DFT results

* amorphous oxide of In and Zn in the atomic ratio 2:1, Zn atom (bonded to 4 O; to 5 O without the defect; 3.70 Å from the defect) at an O vacancy (charge 0; the missing O was bonded to 4 In; nearest metals In at 1.4 Å, In at 2.0 Å, In at 2.4 Å, In at 2.8 Å and Zn at 3.7 Å): DFT-r2SCAN (remark: such values missed their lab check; a learned potential made the glass) ⁶⁷Zn quadrupolar coupling constant C_Q 31.9 MHz, η (EFG) 0.35
* carbon substituted for silicon near the interface of Al₂O₃ with the (0001) face of 4H-SiC, 4H-SiC (0001) (Si face) against Al₂O₃, interface 1, 1.0 Å deep on the 4H-SiC side, C_3O_1 site: DFT-r2SCAN (remark: one site in one model; includes a wider rearrangement of the stack; not converged with the cell's size; an unsure charge correction; the same calculation in HSE06 missed its lab check) E(0/-2) − E_V in terms of the 4H-SiC valence band edge 2.11 eV